formula & system & method & remark & result \\
\hline
rutile TiO$_{2}$ supercell (8 formula units) with 1 Hf substituting for Ti & C2/m film in (001) orientation, strained -2% along both in-plane directions & r2SCAN+rVV10 & not checked against measurements & O weight at the valence band maximum (VBM) 0.99; titanium character of the conduction-band-edge states 0.95 \\
a-InGaZnO$_{4}$ at a low density of 5.24 g/cm³ & In atom (bonded to 6 O at 2.05 to 2.50 Å), quenched structure 8, no defects & r2SCAN with semicore states & such values missed their lab check, which had only other elements; a learned potential made the glass & indium-115 quadrupolar coupling C_Q 348 MHz \\